{"compound": "wurtzite GaN", "system": "fluorine–indium complex (FN–InGa), charge +1, spin 1/2, about Cs symmetry, nucleus: Ga with 4 N at 1.93 to 1.99 Å, 5.23 Å from the atom with the most spin", "method": "PBEsol on HSE06 geometries", "remark": "this charge is never the stable one", "e²qQ/h for ⁶⁹Ga [MHz]": 12.8, "Voronoi spin population of the atom [electrons]": 0.004}